Simulation summary

At the LAK on r2SCAN geometries level, W-doped α-Ga2O3 (R-3c) with 3.12% of the Ga sites substituted (1.3×10²¹ cm⁻³) (neutral-dopant supercell, cell held at the pristine r2SCAN lattice, point symmetry 3 at the site, spin-orbit coupling omitted) (remark: not checked against measurements) shows a doped-to-undoped conduction band velocity ratio at the filling level for one electron per dopant, corrected for supercell band folding of 0.99, a retained spectral weight (unfolded conduction band, at the level for 1 electron/dopant) of 98 %, a W character of the CB (at EF for 1 e⁻ per dopant) of 0.7 % and a CB weight on replaced host atom (undoped, at EF for n = N_dopant) of 1.7 %.

At the r2SCAN level, Te-doped AlP (F-43m, 7.6×10²⁰ cm⁻³, 3.12% of P sites substituted) (neutral dopants in a periodic supercell, undoped r2SCAN lattice parameters, without SOC) (remark: not checked against measurements) shows a relative band velocity at EF (doped/undoped, with the dopant-array band-folding correction) of 1.02, an unfolded-band spectral weight at kF of 90 %, a Te contribution to the band at the Fermi level of 2.9 % and a site-projected band weight at the Fermi surface (replaced atom, before doping) of 1.5 %.